First-principles data

rev-vdW-DF2 gives NH₂NH* on W(110) a shortest interfacial N–W bond, adsorbate N to surface W of 2.15 Å, a N–H bond length in the adsorbate of 1.03 Å and a nitrogen–nitrogen bond length in the adsorbate of 1.47 Å.